First-principles data

* CaIr2O6 (No. 162): r²SCAN volume 12.9 Å³ per atom